Simulation summary

Compound, Space group, System, Method, Remark, Result
gaseous TaF5(CO), -, name: carbonylpentafluorotantalum, PBE0-D3(BJ)//ωB97X-D3(BJ), not checked against measurements, vertical IP 13.83 eV; adiabatic ionization energy (AIE) including structural rearrangement of the cation 11.08 eV; vertical electron affinity (VEA) 0.71 eV; adiabatic electron affinity (EA_a) 1.91 eV; vertical detachment energy of the anion 3.03 eV
Ta(CH₃CH(CH₂)CH₃)I4* → Ta(CH₃C(CH₂)CH₃)I4* + H* on the Al-terminated Al₃Ta(110) surface, -, -, rev-vdW-DF2, this method puts whole depositions too far uphill, reaction energy for separately adsorbed reactants and products 0.74 eV
Si–O bond cleavage in Si(OH)₃-OSiH₃ (a cluster model of SiO₂) by H₂F₃⁻ in aqueous solution, -, "associative attack at 1 molar etchant, with 3 more water molecules included explicitly", LC-ωPBE-D3(BJ)/SMD//B3LYP-D4, this method missed its lab check; the change with temperature is unreliable, base-10 logarithm of the per-bond Eyring rate in s⁻¹ at 80 °C and an etchant concentration of 1 mol L⁻¹ 3.0
hexagonal lanthanum sesquioxide, "P3̄m1, trigonal", "V(La), 0 charge state, S = 1/2, symmetry close to C1", DD-PBE0 on HSE06 geometries, "a lower, rearranged state exists; the state is in doubt", N↑ − N↓ summed over all La atoms 0.00 electrons; N↑ − N↓ summed over all O atoms 1.00 electrons
gaseous AsHBr2⁺, -, "doublet, cation of: dibromoarsine", ωB97X-D3(BJ), -, zero point energy (ZPE) 0.271 eV
tetragonal (P42/nmc) ZrO2 with Er on 6.25% of the cation sites and compensating vacancies on 1.56% of the O sites, -, "clamped to the polar phase's (001) plane at -2% biaxial strain, in its own lowest orientation, one quasi-random Zr30Er2O63 cell", LDA, not checked against measurements, ε∞ (mean) 5.52
neutral V atom interacting with a neutral Hg atom in vacuum, -, "head-on impact, CM-frame energies, lowest electronic state obtained", scalar-relativistic r2SCAN, not checked against measurements; r2SCAN's free V atom has a configuration that isn't the lowest in CCSD(T), classical turning point at 1 eV 2.176 Å; classical turning point at 3 eV 1.973 Å; classical turning point at 10 eV 1.697 Å; classical turning point at 30 eV 1.423 Å; classical turning point at 100 eV 1.124 Å
diamond (carbon), -, "Na(C), defect charge +1, spin moment 2 μB, concentration 1·10²⁰ cm⁻³, neglecting scattering by free electrons and holes", r2SCAN + T-matrix and Boltzmann transport, "this method missed its lab check on dopants that give free carriers; leaves out scattering by the defect's spin or reorientation; rough, as its spin state depends on the k-points", LTC at 300 K with a 20 nm boundary MFP 61.0 W m-1 K-1; LTC at 300 K with a 100 nm boundary MFP 162 W m-1 K-1; LTC at 300 K with a 1000 nm boundary MFP 311 W m-1 K-1
clean ruthenium (0001) surface, -, "bis(ethylcyclopentadienyl)ruthenium adsorbed on a full inhibitor layer of butanethiol (bound by BuSH → C4H9S* + ½ H2; 5.7 per nm²), in-plane cell area 1.57 nm²", transition-state theory on r2SCAN+rVV10, not checked against measurements; with estimated vibrations, log10 of the first-order rate constant for molecular desorption in s⁻¹ at 150 °C 12.7
Zn(C₂H₅)* → Zn* + C₂H₅* on Cu(111), -, -, harmonic transition-state theory on rev-vdW-DF2, this method missed its lab check on barriers, "log10 of the rate constant of the forward reaction in s⁻¹ at 200 °C 2.2; log10 of the rate constant of the forward reaction in s⁻¹ at 300 °C 3.9; log10 of the rate constant of the forward reaction in s⁻¹ at 400 °C 5.1; log10 kb (s⁻¹ per site, unit coverages) at 300 °C 9.1"
a-Si₃N₄ with 4.3 NH₂/nm² and 4.3 NH/nm², -, "C atom (bonded to 3 H and N; C-N 1.45 Å; one of 7 alike) of intact adsorbed Zr(NMe2)4, at a coverage of 0.86/nm²", r2SCAN on r2SCAN+rVV10 geometries, "one small patch, and a learned potential made the glass; the surface is metastable, as it has a lower form; partly dissociated, with a bond stretched by over 18%; a bond of the surface opens", "Bader charge on C in the ground state 0.33 e; net Bader charge of the core-ionized carbon atom, core-hole charge included -0.74 e; core-hole-induced increase in the adsorbate's Bader electron count (overestimates CT) 0.09; range of initial-state C 1s core-level shifts among like atoms (max − min) 0.74 eV"
amorphous ZrO2, -, "one H2 molecule, at one cell's lowest site, centred 2.37 Å from the nearest atom of the undisturbed glass, closest contact H to O 2.31 Å, at rest", r2SCAN+rVV10, "a learned potential made the glass; for the intact gas, which may also react with the glass", overall charge on the molecule by Bader partitioning -0.01 e; separation of the bonded atoms in the molecule 0.754 Å; Δr_max of the host atoms 0.14 Å; strain energy of the glass network 0.05 eV